{"formula": "RhSi (rhodium silicide)", "sg": "No. 62", "case": "one He atom captured by the Si monovacancy, He adjacent to 4 Rh", "xc": "DFT-r2SCAN", "shortest He-Rh distance [Å]": 2.07, "distance of He from the nearest ideal Si site (a vacated one) [Å]": 0.48}